- PdNb2 [No. 140], biaxially strained by -2.4% in the (001) plane: HSE calculated electronic band gap 0.00 eV